Calculated properties

| crystal | theory | adsorption-induced change in zero-point energy [eV] | Bader charge on the adsorbate (net) [e] | change in work function due to adsorption of one adsorbate per 1.11 nm² [eV] | highest harmonic wavenumber of the adsorbate [cm⁻¹] |
|---|---|---|---|---|---|
| CH2CCHCCH_ads on molybdenum (321) | rev-vdW-DF2 | 0.02 | -1.81 | -0.23 | 3063 |